Computed values

Cs₂CoMnSe₄ in C2/c, no. 15; r2SCAN meta-GGA (remark: With all its spins parallel, the crystal lies 237 meV per spin above this order in r2SCAN+rVV10, which is far less than in the model. So its spins don't follow the model, and none of these values can be relied on); mean atomic spin moment of cobalt including its induced spin density: 3.49 μ_B; mean atomic spin moment of manganese including its induced spin density: 3.54 μ_B
hexagonal YPdAl in P-62m; r2SCAN meta-GGA; plasma energy: 3.89 eV; root mean square (RMS) electron velocity on the Fermi surface: 4.15 ×10⁵ m/s; product of electrical resistivity ρ and carrier mean free path λ: 14.5 ×10⁻¹⁶ Ω m²; smallest intraband plasma frequency: 3.07 eV; ω_p,max: 5.15 eV; ρλ along the most favorable axis: 8.52 ×10⁻¹⁶ Ω m²
VCrAlC in P-6m2, no. 187; r2SCAN meta-GGA; magnitude of C_Q(Cr): 3.30 MHz; frequency of the uppermost Cr NQR line: 1.68 MHz; electric field gradient V_zz at C: 0.22 ×10²¹ V/m²; asymmetry parameter η of the C EFG tensor: 0.78
V(OH)F in P2₁2₁2₁, no. 19; r²SCAN+U shifted to the HSE06 gap; RI at 589 nm (along a): 1.71; refractive index at 589 nm for light polarized along b: 1.71; index of refraction along c at a wavelength of 589 nm: 1.73
LaNi2GeP in I4mm; r2SCAN meta-GGA; number of electrons in occupied 5d states per La atom: 2.3; lanthanum 5d band centre (filled states only, Fermi level at zero): -3.05 eV; number of electrons in occupied 4f states per La atom: 0.2; lanthanum 4f band centre (filled states only, Fermi level at zero): -2.23 eV; number of electrons in occupied 3d states per Ni atom: 8.9; nickel 3d band centre (filled states only, Fermi level at zero): -2.08 eV
Ca₂CmSbO₆ in Pc, no. 7; r2SCAN meta-GGA; valence-band effective DOS at 300 K: 3.5e+20 cm^-3; spacing between the uppermost valence band and the next one of like spin: 0.00 eV; splitting between the highest spin-up and highest spin-down valence states: 0.63 eV
MgAgAu in Imm2; r2SCAN meta-GGA; absorptive part of the interband relative permittivity at 0.5 eV: 18; absorptive part of the interband relative permittivity at 0.75 eV: 21; absorptive part of the interband relative permittivity at 1 eV: 27; absorptive part of the interband relative permittivity at 1.25 eV: 33; absorptive part of the interband relative permittivity at 1.5 eV: 12; absorptive part of the interband relative permittivity at 2 eV: 3.7
Pa₂Pt₄BeSi₃ in P-4m2, no. 115; r2SCAN meta-GGA; mean atoms-in-molecules (AIM) charge on Pa: 1.89 e; mean atoms-in-molecules (AIM) charge on Pt: -2.02 e; mean atoms-in-molecules (AIM) charge on Be: 1.46 e; mean atoms-in-molecules (AIM) charge on Si: 0.95 e